Calculated properties

## TiPdSi2 (space group P2_1/m, monoclinic), (001) surface plane, 13.7 Å film
PBEsol results
surface energy: 2.08 J/m²

## LuNi2B2C (space group I4/mmm, tetragonal), (100) surface plane, 5.1 Å film
PBE results
remark: doubtful: it includes the strain energy of another functional's geometry
surface energy: 2.30 J/m²

## Mn2Sb (space group P4/nmm, tetragonal), (100) surface plane, 5.8 Å film
PBEsol results
remark: not the ground state
surface energy: 1.45 J/m²

## PtNiGeSi (space group P2_1/m, monoclinic), (010) surface plane, 3.6 Å film
PBE results
surface energy: 1.00 J/m²